Relaxed structures from a DFT study of interstitial H near the interface of Si2N2O on Si(001)

They can include metastable forms and reference structures, such as a clean host or a free molecule. Learned potentials proposed many of the starting structures, and made any amorphous part.

A periodic cell (H9N50O25Si161, charge +1), relaxed in r2SCAN:
245
Lattice="11.5491 0 0 0 11.5491 0 -0.0578 0.2343 28.0609" pbc="T T T"
O 7.358 7.468 0.109
N 11.324 0.234 0.173
N 3.499 3.331 0.362
Si 9.489 3.913 0.715
Si 6.537 11.481 0.671
Si 1.381 0.332 0.893
Si 5.099 3.699 0.918
Si 5.893 7.626 0.867
Si 1.364 7.766 0.91
Si 9.699 0.098 0.986
Si 10.478 7.805 0.987
Si 2.074 4.022 1.141
Si 1.899 9.806 2.035
Si 5.814 1.807 2.098
Si 9.621 5.868 2.074
Si 5.963 9.64 2.095
Si 9.524 2.063 2.245
Si 5.585 5.705 2.183
Si 9.757 9.671 2.246
Si 1.672 2.084 2.41
Si 1.923 5.979 2.364
Si 7.644 5.807 3.437
Si 3.899 9.752 3.37
Si 3.808 1.912 3.476
Si 7.623 1.984 3.583
Si 11.473 5.768 3.59
Si 7.787 9.611 3.563
Si 0.093 9.742 3.609
Si 11.358 2.037 3.735
Si 3.827 5.923 3.686
Si 3.831 0.04 4.875
Si 3.835 3.874 4.86
Si 7.671 3.931 4.886
Si 7.682 7.694 4.901
Si 11.535 7.758 4.905
Si 3.868 7.891 4.906
Si 7.699 11.575 4.9
Si 11.512 0.069 5.003
Si 11.477 3.941 5.04
Si 5.759 0.053 6.244
Si 5.745 3.93 6.238
Si 1.927 0.063 6.283
Si 1.93 3.887 6.259
Si 9.542 3.927 6.324
Si 9.605 7.736 6.281
Si 1.925 7.776 6.259
Si 5.771 7.794 6.288
Si 9.579 11.587 6.322
Si 1.923 1.988 7.637
Si 5.766 2.002 7.595
Si 1.941 5.818 7.598
Si 5.739 5.834 7.625
Si 1.9 9.688 7.64
Si 5.767 9.715 7.649
Si 9.582 1.988 7.651
Si 9.59 5.83 7.676
Si 9.577 9.661 7.662
Si -0.019 1.991 8.98
Si 3.85 2.013 8.975
Si 7.66 1.999 9
Si 0.014 5.789 8.967
Si 3.826 5.811 8.999
Si 7.655 5.825 9.013
Si 3.833 9.699 9.001
Si 7.665 9.705 9.035
Si 11.526 9.671 8.996
Si 3.841 0.113 10.34
Si 0.004 7.708 10.306
Si 3.83 7.743 10.322
Si 7.654 7.753 10.345
Si 11.516 11.622 10.33
Si 7.678 0.104 10.381
Si -0.004 3.888 10.383
Si 3.822 3.894 10.395
Si 7.673 3.895 10.399
Si 9.619 7.72 11.626
Si 1.902 0.116 11.672
Si 1.917 7.742 11.676
Si 5.73 7.71 11.691
Si 5.742 11.635 11.732
Si 9.619 11.645 11.72
Si 1.902 3.891 11.792
Si 5.738 3.883 11.767
Si 9.619 3.888 11.757
Si 9.63 9.646 12.938
Si 1.899 9.721 12.943
Si 5.714 9.655 12.977
Si 5.768 5.807 13.107
Si 1.904 5.86 13.103
Si 9.581 5.854 13.052
Si 1.84 1.955 13.193
Si 5.797 1.988 13.194
Si 9.672 1.977 13.17
Si 7.681 9.528 14.205
Si 3.78 9.656 14.308
Si -0.001 9.824 14.275
Si 11.491 5.994 14.394
Si 3.813 1.644 14.46
Si 7.76 1.923 14.538
Si 3.851 5.846 14.469
Si 7.69 5.774 14.47
Si -0.024 2.032 14.7
H 3.501 2.876 15.594
Si 7.675 11.352 15.593
Si 7.61 7.741 15.739
Si 3.775 7.809 15.745
Si -0.025 8.003 15.668
Si 7.847 3.886 15.9
Si 0.013 4.194 15.852
Si 3.808 11.351 15.936
Si 11.436 11.489 15.94
Si 3.843 4.304 16.257
Si 9.562 8.219 16.924
Si 5.879 10.68 16.913
Si 1.834 7.891 17.099
Si 5.666 8.169 17.072
Si 9.37 11.118 17.18
Si 5.955 3.689 17.262
Si 9.752 4.419 17.34
Si 1.806 11.113 17.272
Si 1.752 4.71 17.383
O 9.29 1.009 18.006
N 1.893 9.462 17.992
N 1.648 6.35 18.061
N 9.102 9.59 18.06
N 6.091 2.207 18.271
H 10.092 3.338 18.288
O 5.322 7.257 18.432
O 1.498 3.522 18.496
Si 9.772 6.588 18.49
N 1.936 0.679 18.596
Si 6.161 0.502 18.739
N 6.343 4.705 18.652
N 8.255 7.159 19.099
Si 1.73 2.221 19.43
Si 5.516 5.984 19.447
Si 8.862 1.459 19.497
Si 6.657 3.266 19.532
Si 8.294 8.854 19.492
N 4.856 11.22 19.603
Si 3.317 0.354 19.717
Si 1.099 6.584 19.727
N 11.003 7.054 19.681
Si 1.643 9.472 19.703
N 7.504 0.485 19.88
H 7.914 6.683 19.93
O 6.807 9.393 19.924
N 3.378 2.063 19.959
N 8.258 3.018 19.977
N 4.117 5.14 20
O 0.061 9.668 20.028
O 10.139 1.167 20.448
N 2.097 7.932 20.359
N 2.508 10.649 20.609
Si 4.123 3.415 20.675
Si 10.832 8.423 20.743
N 1.343 5.319 20.79
O 6.278 6.487 20.847
Si 5.511 10.017 20.756
N 0.814 2.495 20.941
O 5.716 3.122 20.858
N 9.212 8.798 20.958
Si 3.004 5.478 21.25
N 4.725 8.596 21.435
Si 7.497 0.345 21.603
Si 10.854 2.067 21.601
Si 8.446 3.274 21.697
O 10.058 3.5 21.788
Si 1.342 3.907 21.799
Si 3.076 8.14 21.825
N 3.06 3.884 21.88
N 6.027 11.146 21.988
H 7.705 4.451 22.126
Si 5.905 7.462 22.126
O -0.025 8.226 22.2
Si 2.419 10.791 22.288
N 8.716 10.987 22.346
N 8.043 1.78 22.495
N 3.054 6.588 22.522
Si 8.675 9.305 22.503
O 3.613 0.204 22.698
N 7.155 8.497 22.763
O 1.071 11.43 22.851
N 2.6 9.275 23
Si 5.128 0.336 23.219
N 10.753 1.429 23.223
Si 9.138 0.723 23.422
N 5.168 2.047 23.385
H 6.05 2.539 23.448
N 0.805 4.265 23.44
N 5.378 6.393 23.472
H 6.768 8.839 23.644
Si 11.095 8.086 23.761
Si 0.813 1.091 23.903
O 7.942 6.07 23.862
N 10.531 6.507 23.934
N 9.725 9.131 23.93
N 2.198 2.131 23.963
Si 3.772 5.98 24.002
Si 3.872 2.613 24.309
N 3.492 4.321 24.447
Si 11.314 5.108 24.424
Si 6.525 5.97 24.617
Si 1.886 3.685 24.679
Si 2.195 9.373 24.657
Si 9.206 5.95 24.82
N 5.392 11.357 24.811
N 0.878 8.229 24.855
N 8.513 11.571 24.911
N 9.867 4.358 25.011
H 1.786 10.711 24.959
H 5.212 10.409 25.114
O 6.548 4.465 25.22
Si 9.198 10.04 25.296
N 3.207 6.796 25.412
O 0.565 0.72 25.463
O 6.432 7.111 25.782
O 3.455 9.307 25.75
N 0.671 5.536 25.872
Si 1.51 6.99 25.88
N 4.123 2.076 25.974
Si 5.409 0.969 26.073
N 6.853 1.953 26.146
O 8.068 9.196 26.121
O 8.916 6.691 26.238
N 9.787 1.744 26.324
N 1.627 3.241 26.342
O 10.408 10.496 26.291
Si 8.25 0.986 26.374
Si 9.755 3.439 26.442
Si 10.972 0.484 26.55
Si 6.867 3.622 26.597
Si 7.698 7.705 26.61
Si 3.55 7.95 26.658
Si 2.937 2.432 27.149
Si 0.792 4.424 27.26
N 8.362 3.887 27.362
N 1.989 7.673 27.397
O 5.443 11.645 27.457
O 5.773 4.241 27.574
H 10.023 8.181 27.635
N 10.781 3.989 27.692
O 4.717 8.024 27.736
O 2.405 1.01 27.789
N 8.138 0.288 28.007

A periodic cell (H9N50O25Si161, charge +1), relaxed in r2SCAN:
245
Lattice="11.5491 0 0 0 11.5491 0 -0.0578 0.2343 28.0609" pbc="T T T"
O 7.358 7.468 0.109
N 11.325 0.232 0.173
N 3.5 3.333 0.361
Si 9.489 3.913 0.716
Si 6.537 11.482 0.673
Si 1.381 0.333 0.894
Si 5.1 3.701 0.919
Si 5.893 7.628 0.868
Si 1.363 7.768 0.909
Si 9.699 0.099 0.986
Si 10.477 7.809 0.987
Si 2.074 4.025 1.14
Si 1.9 9.809 2.034
Si 5.815 1.811 2.099
Si 9.621 5.873 2.073
Si 5.963 9.644 2.096
Si 9.525 2.066 2.247
Si 5.585 5.709 2.185
Si 9.757 9.675 2.248
Si 1.671 2.088 2.409
Si 1.922 5.983 2.364
Si 7.645 5.818 3.44
Si 3.899 9.761 3.37
Si 3.808 1.921 3.476
Si 7.623 1.994 3.584
Si 11.471 5.779 3.591
Si 7.787 9.622 3.564
Si 0.095 9.752 3.608
Si 11.359 2.047 3.735
Si 3.826 5.932 3.686
Si 3.831 0.05 4.874
Si 3.834 3.884 4.86
Si 7.673 3.942 4.887
Si 7.683 7.709 4.904
Si 11.535 7.771 4.906
Si 3.868 7.902 4.906
Si 7.7 11.586 4.901
Si 11.513 0.08 5.002
Si 11.477 3.952 5.039
Si 5.759 0.068 6.244
Si 5.745 3.945 6.238
Si 1.928 0.078 6.282
Si 9.58 0.054 6.322
Si 1.93 3.901 6.259
Si 9.543 3.942 6.325
Si 1.925 7.793 6.26
Si 5.77 7.811 6.289
Si 9.606 7.761 6.283
Si 1.924 2.004 7.637
Si 5.766 2.017 7.594
Si 1.941 5.835 7.596
Si 5.738 5.851 7.623
Si 1.9 9.707 7.642
Si 9.584 2.002 7.652
Si 9.591 5.852 7.668
Si 5.766 9.733 7.651
Si 9.579 9.686 7.671
Si -0.017 2.009 8.98
Si 3.851 2.034 8.975
Si 7.661 2.016 8.998
Si 0.011 5.815 8.961
Si 3.825 5.832 8.996
Si 7.658 5.85 9.005
Si -0.017 9.701 9.006
Si 3.832 9.722 9.004
Si 7.662 9.732 9.04
Si -0.018 0.104 10.35
Si 3.842 0.137 10.345
Si 0.006 7.732 10.305
Si 3.829 7.766 10.319
Si 7.656 7.775 10.339
Si 7.669 0.131 10.394
Si -0.012 3.914 10.371
Si 3.821 3.917 10.393
Si 7.68 3.92 10.384
Si 9.62 7.734 11.623
Si 9.619 0.111 11.72
Si 1.92 0.172 11.7
Si 5.75 3.924 11.75
Si 5.732 7.738 11.684
Si 1.918 7.775 11.675
Si 5.73 0.135 11.75
Si 1.889 3.939 11.778
Si 9.617 3.9 11.751
Si 9.633 9.658 12.937
Si 1.891 9.756 12.94
Si 9.582 5.865 13.044
Si 5.728 9.684 12.966
Si 5.765 5.839 13.102
Si 1.919 5.895 13.104
Si 1.837 2.027 13.211
Si 5.781 2.046 13.197
Si 9.661 1.986 13.169
Si 7.683 9.536 14.204
Si 3.786 9.662 14.279
Si -0.001 9.828 14.281
Si 11.492 5.998 14.381
Si 7.747 1.949 14.538
Si 3.794 2.335 14.5
Si 7.691 5.774 14.46
Si 3.861 5.856 14.483
Si 11.511 2.057 14.701
H 3.866 1.117 15.6
Si 7.676 11.364 15.584
Si 7.618 7.738 15.728
Si 3.777 7.821 15.743
Si -0.024 7.997 15.664
Si -0.006 4.205 15.85
Si 7.831 3.896 15.909
Si 11.435 11.5 15.935
Si 3.822 4.11 16.112
Si 3.822 11.117 16.071
Si 9.564 8.22 16.92
Si 5.947 10.629 16.961
Si 1.831 7.859 17.096
Si 5.679 8.138 17.073
Si 5.916 3.67 17.237
Si 9.369 11.12 17.179
Si 9.739 4.422 17.335
Si 1.776 4.657 17.336
Si 1.767 11.075 17.309
O 9.283 1.007 18.007
N 1.674 6.306 18.041
N 1.855 9.424 18.006
N 9.101 9.591 18.058
N 6.087 2.184 18.259
H 10.087 3.342 18.282
O 5.321 7.24 18.432
O 1.499 3.499 18.48
Si 9.772 6.582 18.479
N 1.924 0.657 18.608
N 6.315 4.684 18.634
Si 6.161 0.492 18.755
N 8.256 7.155 19.09
Si 1.723 2.207 19.428
Si 5.505 5.962 19.443
Si 8.856 1.455 19.498
Si 6.647 3.251 19.514
Si 8.297 8.847 19.493
N 4.854 11.207 19.61
Si 3.312 0.337 19.725
Si 1.11 6.552 19.706
N 11.015 7.041 19.662
Si 1.638 9.442 19.718
N 7.503 0.477 19.888
H 7.905 6.674 19.914
O 6.811 9.383 19.932
N 3.371 2.047 19.958
N 8.248 3.013 19.972
N 4.109 5.125 20.005
O 0.061 9.653 20.051
O 10.133 1.159 20.446
N 2.101 7.903 20.357
N 2.509 10.625 20.612
Si 4.118 3.4 20.674
Si 10.835 8.395 20.745
O 5.71 3.102 20.846
N 1.34 5.299 20.788
O 6.276 6.469 20.839
Si 5.511 10.002 20.764
N 0.808 2.482 20.939
N 9.216 8.777 20.959
Si 2.999 5.461 21.255
N 4.726 8.579 21.436
Si 7.495 0.333 21.608
Si 10.848 2.059 21.6
Si 8.436 3.264 21.694
O 10.049 3.49 21.786
Si 1.339 3.891 21.799
Si 3.076 8.121 21.826
N 3.057 3.865 21.883
N 6.026 11.132 21.994
H 7.694 4.439 22.128
Si 5.908 7.444 22.122
O -0.023 8.193 22.201
Si 2.417 10.775 22.29
N 8.717 10.974 22.345
N 8.041 1.768 22.496
N 3.051 6.571 22.527
Si 8.678 9.291 22.502
O 3.611 11.737 22.699
N 7.157 8.482 22.757
O 1.069 11.417 22.85
N 2.597 9.257 22.999
Si 5.125 0.325 23.222
N 10.752 1.419 23.221
Si 9.138 0.712 23.421
N 5.165 2.036 23.384
H 6.047 2.527 23.447
N 0.801 4.252 23.44
N 5.378 6.38 23.471
H 6.767 8.826 23.637
Si 11.096 8.072 23.763
Si 0.812 1.079 23.901
O 7.942 6.061 23.866
N 10.529 6.495 23.94
N 9.729 9.121 23.928
N 2.197 2.119 23.964
Si 3.773 5.967 24.005
Si 3.871 2.603 24.309
N 3.489 4.31 24.448
Si 11.312 5.097 24.425
Si 6.524 5.96 24.618
Si 1.883 3.673 24.68
Si 2.195 9.361 24.657
Si 9.205 5.939 24.826
N 5.389 11.35 24.816
N 0.878 8.218 24.857
N 8.513 11.562 24.911
N 9.867 4.347 25.014
H 1.788 10.701 24.954
H 5.209 10.402 25.12
O 6.547 4.456 25.22
Si 9.199 10.031 25.294
N 3.209 6.785 25.415
O 0.563 0.709 25.461
O 3.456 9.297 25.748
O 6.43 7.101 25.784
N 0.672 5.527 25.871
Si 1.511 6.98 25.881
N 4.123 2.072 25.975
Si 5.408 0.964 26.076
N 6.853 1.947 26.146
O 8.068 9.186 26.116
O 8.915 6.68 26.244
N 9.787 1.736 26.324
N 1.625 3.233 26.343
O 10.407 10.488 26.293
Si 8.25 0.978 26.374
Si 9.755 3.43 26.445
Si 10.972 0.476 26.55
Si 6.867 3.615 26.598
Si 7.697 7.698 26.611
Si 3.551 7.943 26.658
Si 2.938 2.43 27.151
Si 0.791 4.418 27.261
N 8.362 3.879 27.364
N 1.989 7.667 27.397
O 5.442 11.643 27.461
O 5.775 4.239 27.574
H 10.019 8.187 27.636
N 10.78 3.984 27.695
O 4.717 8.024 27.737
O 2.408 1.008 27.793
N 8.138 0.285 28.008

A periodic cell (H9N50O25Si161, net moment 1 μB), relaxed in r2SCAN:
245
Lattice="11.5491 0 0 0 11.5491 0 -0.0578 0.2343 28.0609" pbc="T T T"
O 7.362 7.472 0.108
N 11.327 0.233 0.173
N 3.503 3.332 0.362
Si 9.494 3.913 0.72
Si 6.54 11.483 0.675
Si 1.383 0.333 0.895
Si 5.103 3.698 0.923
Si 5.897 7.627 0.87
Si 1.367 7.766 0.913
Si 9.702 0.098 0.987
Si 10.481 7.806 0.994
Si 2.076 4.022 1.141
Si 1.902 9.808 2.038
Si 5.819 1.809 2.104
Si 9.626 5.869 2.081
Si 5.967 9.642 2.098
Si 5.59 5.706 2.188
Si 9.529 2.063 2.251
Si 9.761 9.674 2.252
Si 1.675 2.086 2.412
Si 1.926 5.978 2.366
Si 7.648 5.811 3.446
Si 3.902 9.757 3.374
Si 3.811 1.915 3.482
Si 7.628 1.988 3.59
Si 11.478 5.772 3.598
Si 7.79 9.617 3.568
Si 0.098 9.747 3.615
Si 11.363 2.041 3.741
Si 3.83 5.925 3.689
Si 3.834 0.044 4.881
Si 3.837 3.878 4.866
Si 7.676 3.935 4.896
Si 7.686 7.702 4.909
Si -0.008 7.763 4.913
Si 3.87 7.895 4.908
Si 7.703 11.58 4.908
Si 11.518 0.074 5.011
Si 11.481 3.945 5.048
Si 5.747 3.935 6.247
Si 1.933 0.069 6.293
Si 5.762 0.059 6.253
Si 1.935 3.892 6.269
Si 9.547 3.934 6.335
Si 9.611 7.747 6.289
Si 1.932 7.783 6.268
Si 5.77 7.8 6.291
Si 9.583 11.593 6.331
Si 1.931 1.994 7.65
Si 5.766 2.008 7.608
Si 1.948 5.825 7.608
Si 5.736 5.841 7.63
Si 9.588 1.993 7.661
Si 9.594 5.841 7.682
Si 1.908 9.695 7.652
Si 5.761 9.719 7.655
Si 9.583 9.67 7.676
Si -0.012 1.998 8.991
Si 3.855 2.021 8.996
Si 7.665 2.004 9.01
Si 0.018 5.802 8.974
Si 3.83 5.816 9.014
Si 7.654 5.836 9.013
Si -0.012 9.684 9.011
Si 3.836 9.713 9.021
Si 7.66 9.707 9.035
Si -0.008 0.086 10.35
Si 0.011 7.719 10.319
Si 3.83 7.753 10.334
Si 3.844 0.125 10.371
Si 7.657 0.102 10.383
Si 0.007 3.901 10.386
Si 3.83 3.903 10.419
Si 7.668 3.908 10.397
Si 7.645 7.76 10.35
Si 9.614 7.72 11.626
Si 1.913 0.161 11.722
Si 9.626 3.899 11.747
Si 5.727 7.721 11.709
Si 1.921 7.759 11.696
Si 9.616 11.629 11.695
Si 5.746 0.121 11.769
Si 1.9 3.904 11.81
Si 5.756 3.88 11.79
Si 9.621 9.643 12.939
Si 1.908 9.742 12.959
Si 5.7 9.672 12.988
Si 9.63 1.963 13.093
Si 5.757 5.812 13.117
Si 1.931 5.873 13.118
Si 9.578 5.858 13.055
Si 1.937 2.003 13.241
Si 5.779 2.006 13.245
Si 7.671 9.537 14.209
Si 3.777 9.702 14.343
Si -0.008 9.817 14.273
Si 11.495 6.011 14.382
Si 7.791 1.933 14.536
Si 3.861 5.801 14.513
Si 7.686 5.772 14.474
Si 3.849 1.989 14.68
Si 0.434 2.048 15.115
Si 7.662 11.362 15.598
Si 7.604 7.745 15.739
Si 3.781 7.805 15.72
Si -0.014 8.002 15.681
Si 7.832 3.885 15.912
Si -0.013 4.27 15.893
Si 3.793 11.457 15.903
Si 11.413 11.42 15.977
H 1.641 2.043 16.064
Si 3.808 3.996 16.077
Si 9.559 8.209 16.923
Si 5.839 10.696 16.894
Si 1.87 7.873 17.1
Si 5.652 8.177 17.064
Si 5.894 3.667 17.225
Si 9.349 11.103 17.184
Si 1.801 4.673 17.347
Si 1.821 11.092 17.27
Si 9.726 4.426 17.356
O 9.288 1 18.007
N 1.936 9.441 18.002
N 1.712 6.326 18.058
N 9.094 9.576 18.068
N 6.086 2.193 18.263
H 10.099 3.342 18.29
O 5.32 7.27 18.436
O 1.497 3.523 18.502
Si 9.767 6.579 18.49
N 1.924 0.656 18.614
N 6.305 4.694 18.623
Si 6.154 0.495 18.728
N 8.256 7.148 19.115
Si 1.728 2.21 19.417
Si 5.502 5.979 19.426
Si 8.851 1.458 19.489
Si 6.643 3.264 19.505
Si 8.295 8.843 19.494
N 4.856 11.214 19.609
Si 3.314 0.346 19.716
Si 1.12 6.566 19.704
N 11.023 7.049 19.662
Si 1.664 9.457 19.701
N 7.499 0.478 19.878
H 7.913 6.668 19.941
O 6.812 9.385 19.941
N 3.373 2.055 19.961
N 8.243 3.018 19.968
N 4.108 5.139 20.004
O 0.081 9.66 20.028
O 10.125 1.169 20.448
N 2.105 7.917 20.366
N 2.524 10.633 20.62
Si 4.118 3.413 20.664
Si 10.849 8.412 20.731
O 5.711 3.12 20.845
N 1.34 5.316 20.796
O 6.267 6.473 20.838
Si 5.508 10.012 20.755
N 0.81 2.489 20.94
N 9.229 8.792 20.955
Si 3.001 5.473 21.254
N 4.727 8.59 21.443
Si 7.493 0.337 21.595
Si 10.848 2.07 21.593
Si 8.433 3.268 21.684
O 10.045 3.498 21.788
Si 1.342 3.9 21.79
Si 3.077 8.131 21.827
N 3.06 3.875 21.882
N 6.026 11.136 21.993
H 7.692 4.442 22.124
Si 5.909 7.452 22.114
O -0.019 8.214 22.197
Si 2.422 10.781 22.293
N 8.713 10.98 22.344
N 8.037 1.774 22.491
N 3.054 6.58 22.531
Si 8.683 9.297 22.493
O 3.611 0.189 22.73
N 7.167 8.48 22.755
O 1.071 11.42 22.854
N 2.599 9.264 23.006
Si 5.133 0.326 23.224
N 10.751 1.426 23.217
Si 9.136 0.72 23.413
N 5.172 2.038 23.389
H 6.05 2.537 23.425
N 0.805 4.258 23.44
N 5.382 6.387 23.473
H 6.778 8.822 23.635
Si 11.101 8.082 23.756
Si 0.81 1.087 23.895
O 7.947 6.064 23.867
N 10.535 6.503 23.937
N 9.732 9.128 23.927
N 2.199 2.124 23.965
Si 3.777 5.973 24.002
Si 3.874 2.607 24.305
N 3.495 4.314 24.449
Si 11.318 5.104 24.424
Si 6.528 5.967 24.617
Si 1.888 3.677 24.675
Si 2.197 9.368 24.66
Si 9.211 5.947 24.824
N 5.404 11.353 24.82
N 0.879 8.224 24.858
N 8.519 11.57 24.91
N 9.872 4.356 25.017
H 1.787 10.705 24.967
H 5.219 10.406 25.124
O 6.551 4.465 25.226
Si 9.203 10.039 25.29
N 3.211 6.788 25.417
O 0.562 0.719 25.458
O 6.437 7.109 25.784
O 3.458 9.301 25.754
N 0.671 5.535 25.876
Si 1.513 6.986 25.881
N 4.125 2.074 25.973
Si 5.413 0.97 26.075
O 8.073 9.195 26.118
N 6.857 1.953 26.15
O 8.922 6.69 26.242
N 9.789 1.743 26.329
N 1.63 3.24 26.341
O 10.41 10.494 26.292
Si 8.254 0.983 26.373
Si 9.758 3.438 26.447
Si 10.974 0.482 26.549
Si 6.872 3.622 26.601
Si 7.703 7.705 26.609
Si 3.553 7.944 26.66
Si 2.94 2.433 27.148
Si 0.795 4.423 27.26
N 8.366 3.887 27.367
N 1.991 7.67 27.4
O 5.445 11.651 27.463
O 5.778 4.239 27.578
H 10.024 8.184 27.642
N 10.785 3.987 27.697
O 4.72 8.021 27.74
O 2.407 1.011 27.79
N 8.141 0.286 28.008

A periodic cell (H9N50O25Si161, net moment 1 μB), relaxed in r2SCAN:
245
Lattice="11.5491 0 0 0 11.5491 0 -0.0578 0.2343 28.0609" pbc="T T T"
O 7.351 7.447 0.106
N 11.323 0.231 0.176
N 3.499 3.324 0.363
Si 9.489 3.91 0.724
Si 6.533 11.477 0.675
Si 1.382 0.326 0.892
Si 5.099 3.692 0.922
Si 5.891 7.612 0.872
Si 1.369 7.759 0.917
Si 9.698 0.092 0.992
Si 10.483 7.794 0.991
Si 2.075 4.015 1.146
Si 1.905 9.799 2.036
Si 5.818 1.8 2.1
Si 9.628 5.859 2.082
Si 5.967 9.63 2.094
Si 5.59 5.693 2.192
Si 9.761 9.661 2.246
Si 9.53 2.055 2.251
Si 1.679 2.074 2.412
Si 1.933 5.969 2.368
Si 7.651 5.793 3.444
Si 3.906 9.739 3.373
Si 3.816 1.9 3.481
Si 7.629 1.971 3.586
Si 11.485 5.75 3.591
Si 7.793 9.597 3.563
Si 0.101 9.728 3.609
Si 11.367 2.023 3.738
Si 3.834 5.908 3.694
Si 3.846 3.858 4.867
Si 7.683 3.915 4.893
Si 0.003 7.739 4.901
Si 7.695 7.68 4.904
Si 3.881 7.877 4.91
Si 3.843 11.574 4.878
Si 7.711 11.56 4.901
Si 11.526 0.054 5.003
Si 11.491 3.925 5.044
Si 5.758 3.912 6.245
Si 5.774 11.584 6.248
Si 1.943 3.867 6.267
Si 9.557 3.906 6.328
Si 9.626 7.713 6.275
Si 1.939 7.757 6.26
Si 5.785 7.775 6.291
Si 1.941 11.594 6.286
Si 9.595 11.567 6.32
Si 1.942 1.967 7.644
Si 5.782 1.981 7.601
Si 1.959 5.8 7.603
Si 5.755 5.815 7.631
Si 1.92 9.667 7.641
Si 9.602 1.964 7.654
Si 9.608 5.81 7.677
Si 9.609 9.636 7.651
Si 5.787 9.694 7.651
Si 0 1.965 8.986
Si 3.869 1.987 8.984
Si 7.681 1.971 9.002
Si 0.031 5.767 8.972
Si 3.843 5.787 9.005
Si 7.676 5.8 9.015
Si 0.001 9.652 9
Si 3.852 9.677 9.002
Si 7.702 9.673 9.016
Si 0.028 7.688 10.31
Si 3.853 7.723 10.323
Si 7.68 7.733 10.34
Si 0.008 11.598 10.343
Si 3.869 11.631 10.345
Si 0.019 3.864 10.386
Si 3.845 3.87 10.403
Si 7.692 3.869 10.4
Si 7.716 11.607 10.361
Si 9.641 7.699 11.63
Si 1.939 0.112 11.696
Si 1.941 7.722 11.68
Si 5.759 7.685 11.687
Si 5.792 11.586 11.704
Si 9.648 11.625 11.713
Si 5.766 3.836 11.773
Si 1.921 3.857 11.799
Si 9.641 3.865 11.758
Si 9.641 9.63 12.937
Si 1.923 9.7 12.948
Si 5.717 9.62 12.983
Si 1.943 5.833 13.098
Si 5.787 5.778 13.093
Si 9.605 5.832 13.058
Si 1.926 1.941 13.226
Si 5.814 1.908 13.155
Si 9.706 1.954 13.173
Si 7.69 9.506 14.206
Si 3.783 9.605 14.343
Si 0.011 9.819 14.268
Si -0.024 5.987 14.39
Si 3.901 1.794 14.546
Si 7.776 1.904 14.512
Si 3.887 5.746 14.468
Si 7.708 5.742 14.47
Si 0.022 2.026 14.694
Si 7.674 11.338 15.588
Si 4.15 3.768 15.739
Si 7.616 7.712 15.738
Si -0.026 8.003 15.665
Si 3.757 7.719 15.753
Si 7.909 3.859 15.904
Si 0.062 4.19 15.85
Si 3.816 11.366 15.898
Si 11.445 11.485 15.937
Si 9.561 8.207 16.931
Si 5.862 10.65 16.894
H 3.098 4.629 17.109
Si 1.809 7.899 17.121
Si 5.653 8.141 17.051
Si 5.989 3.605 17.181
Si 9.368 11.111 17.172
Si 9.796 4.42 17.338
Si 1.823 11.121 17.259
Si 1.644 4.777 17.49
O 9.288 1 18.008
N 1.889 9.472 18.004
N 1.529 6.413 18.126
N 9.092 9.585 18.061
N 6.112 2.157 18.249
H 10.115 3.34 18.297
O 5.313 7.254 18.43
O 1.404 3.532 18.545
Si 9.762 6.59 18.514
N 1.911 0.68 18.602
N 6.268 4.663 18.596
Si 6.161 0.467 18.722
N 8.233 7.16 19.102
Si 1.693 2.218 19.438
Si 5.484 5.958 19.409
Si 8.842 1.455 19.49
Si 6.622 3.246 19.496
Si 8.27 8.857 19.485
N 4.838 11.222 19.601
Si 3.3 0.365 19.71
Si 1.622 9.491 19.709
Si 1.041 6.621 19.788
N 10.944 7.063 19.756
N 7.499 0.461 19.882
H 7.879 6.685 19.928
O 6.778 9.384 19.922
N 3.347 2.073 19.956
N 8.224 3.014 19.965
N 4.079 5.144 19.995
O 0.038 9.688 20.029
N 2.06 7.956 20.395
O 10.113 1.175 20.457
N 2.494 10.663 20.619
Si 4.095 3.426 20.659
Si 5.485 10.015 20.748
O 5.686 3.116 20.831
N 1.312 5.332 20.82
O 6.245 6.461 20.825
Si 10.796 8.461 20.761
N 0.794 2.49 20.969
N 9.176 8.829 20.962
Si 2.98 5.485 21.253
N 4.705 8.591 21.431
Si 7.479 0.339 21.6
Si 10.825 2.077 21.609
Si 8.41 3.274 21.68
O 10.021 3.506 21.793
Si 1.325 3.908 21.809
Si 3.058 8.149 21.838
N 3.043 3.889 21.882
N 6.006 11.14 21.986
H 7.663 4.446 22.113
Si 5.885 7.446 22.1
O 11.496 8.282 22.22
Si 2.406 10.8 22.296
N 8.688 10.989 22.37
N 8.017 1.781 22.493
N 3.038 6.593 22.531
Si 8.642 9.307 22.512
O 3.595 0.213 22.718
N 7.131 8.479 22.757
O 1.053 11.427 22.865
N 2.597 9.286 23.016
Si 5.118 0.337 23.218
N 10.729 1.434 23.232
Si 9.111 0.732 23.429
N 5.159 2.049 23.386
H 6.038 2.545 23.433
N 0.792 4.265 23.454
N 5.367 6.38 23.461
H 6.739 8.795 23.645
Si 11.076 8.104 23.776
Si 0.792 1.097 23.903
O 7.937 6.067 23.853
N 10.529 6.515 23.938
N 9.689 9.127 23.948
N 2.184 2.132 23.968
Si 3.762 5.978 23.999
Si 3.861 2.612 24.305
Si 11.309 5.118 24.435
N 3.482 4.32 24.451
Si 6.518 5.971 24.606
Si 1.877 3.683 24.684
Si 2.189 9.384 24.671
Si 9.198 5.957 24.814
N 5.391 11.363 24.812
N 0.866 8.242 24.867
N 8.496 11.582 24.926
N 9.861 4.368 25.018
H 1.786 10.723 24.98
H 5.231 10.411 25.113
O 6.547 4.474 25.226
Si 9.174 10.049 25.307
N 3.198 6.799 25.41
O 0.55 0.727 25.465
O 6.424 7.122 25.765
O 3.451 9.309 25.764
N 0.662 5.545 25.884
Si 1.503 6.997 25.883
N 4.115 2.076 25.972
Si 5.405 0.973 26.074
O 8.048 9.209 26.144
N 6.846 1.962 26.158
O 8.906 6.702 26.229
N 9.78 1.752 26.335
N 1.622 3.246 26.348
O 10.393 10.502 26.295
Si 8.243 0.995 26.387
Si 9.75 3.448 26.447
Si 10.962 0.488 26.554
Si 6.864 3.631 26.603
Si 7.685 7.709 26.607
Si 3.547 7.946 26.66
Si 2.932 2.431 27.149
Si 0.789 4.428 27.268
N 8.358 3.894 27.37
N 1.988 7.67 27.402
O 5.442 11.646 27.457
O 5.767 4.249 27.577
H 10.031 8.162 27.637
N 10.778 3.993 27.697
O 4.715 8.008 27.739
O 2.401 1.006 27.784
N 8.135 0.289 28.014
